Crystal & Space group & System & Method & Remark & Volume per atom [A^3/atom] \\
\hline
CrCu$_5$ & Cmmm, #65 & - & DFT-r2SCAN & not the ground state & 12 \\
GaAlP2 & P-4m2 & at 6 GPa & PET-MAD-S 1.6 (machine-learned potential) & - & 19 \\